Computed values

When a complex of a magnesium atom occupying an indium lattice site and phosphorus on the indium site in InP (indium phosphide) (charge +1, atom: P with 4 P at 2.21 to 2.25 Å, part of the defect) is calculated with HSE06 ΔSCF on r2SCAN geometries (remark: such values missed their lab check, which had only other elements; one k-point can split like atoms by about 0.3 eV), the ΔE_B(P 2p) relative to the perfect crystal is 3.58 eV.
When Bi on Ge's site next to P on Ge's site in diamond-cubic Ge (Fd-3m) (at the measured lattice, charge 0, atom: P with 3 Ge at 2.36 Å, part of the defect) is calculated with PBEsol ΔSCF on r2SCAN geometries (remark: such values missed their lab check, which had only other elements; one k-point can split like atoms by about 0.3 eV; less sure, as charge may have moved towards the hole), the P 2p core-level binding energy shift relative to substitutional P on the Ge site in charge state +1 is -1.18 eV.
We ran r2SCAN ΔSCF on a chlorine atom occupying a phosphorus lattice site in GaP (gallium phosphide) (charge 0, atom: P with 4 Ga at 2.37 to 2.66 Å, 3.7 Å from the defect) (remark: such values missed their lab check, which had only other elements; one k-point can split like atoms by about 0.3 eV) and found that its ΔE_B(P 2p) relative to the perfect crystal is -0.13 eV, its initial-state P 2p binding-energy shift with respect to the pristine crystal is -0.01 eV and its screening contribution to the P 2p binding-energy shift with respect to the pristine crystal is -0.12 eV.